DFT results

r²SCAN+rVV10 run on rearranged model of F-containing a-Al₂O₃ with O replaced at an areal density of 2.7 nm⁻² by 2 F per O, 1.11 nm² surface cell (remark: one patch of a glass that a learned potential made) finished: mean Bader charge (added F bonded to 2 Al) = -0.90 e, mean F-Al bond length (added F bonded to 2 Al) = 1.827 Å